formula; system; method; remark; result
model structure 3 for the SiO2-on-Si(001) system; "Si atom (bonded to 4 Si at 2.39 to 2.56 Å; 1.9 Å from the defect's centre; 3.5 Å into the Si from the interface) at a Si vacancy with added H (charge +1; 3.1 Å into the Si from the interface) in a stack"; r²SCAN ΔSCF on HSE06 geometries; "atoms' shifts narrowly missed their lab check; one small model of the interface; atoms move off their sites; the frozen core made Si's shifts 12% too large in test molecules"; silicon 2p core-electron binding energy relative to its average inside the Si with the defect absent 0.38 eV
4H-silicon carbide; rhodium-on-silicon substitution (Rh_Si), 4H polytype, charge +1, on the Si site with 4 C at 1.89 to 1.90 Å, atom: Si with 4 C at 1.88 to 1.90 Å, 3.1 Å from the defect; r²SCAN ΔSCF; "such values missed their lab check; the frozen core may make Si's shifts 10 to 20% too large"; "ΔE_B(Si 2p) relative to the same site in the perfect lattice 0.34 eV; Si 2p XPS chemical shift vs. the mean of all silicon sites in the defect-free crystal 0.36 eV; initial-state component of the silicon 2p XPS chemical shift, referenced to the same crystallographic site in the defect-free host 0.39 eV; final-state relaxation contribution to the Si 2p BE shift from the perfect-lattice value at the same site -0.05 eV"
Si4O5N2/Si(001); "Si atom (bonded to 4 Si at 2.31 to 2.35 Å; 2.8 Å from the defect's centre; 5.1 Å into the Si from the interface) at interstitial H (charge +1; 5.4 Å into the Si from the interface) in a stack"; r²SCAN ΔSCF on HSE06 geometries; "atoms' shifts narrowly missed their lab check; one small model of the interface; the frozen core made Si's shifts 12% too large in test molecules"; Si 2p binding energy shift with respect to the same atom without the defect 0.40 eV
polar-face SiO2/4H-SiC interface model 4; "Si atom (bonded to 4 O at 1.61 to 1.64 Å; 4.2 Å from the defect's centre; 2.5 Å into the amorphous SiO2 from the interface at the Si face (0001) of 4H-SiC) at a regular C-C bond with added F (charge +1; 0.2 Å into the 4H-SiC from the interface at the Si face (0001) of 4H-SiC) in a stack"; HSE06 ΔSCF; "atoms' shifts narrowly missed their lab check; one small model of the interface; the passivant doesn't stay bonded at the defect; a bond of the stack has broken; the named bond stays whole, and another breaks; the frozen core made Si's shifts 12% too large in test molecules; includes this model's interface dipole"; Si 2p core-level shift (CLS) referenced to the average binding energy inside the 4H-SiC with the defect absent 3.00 eV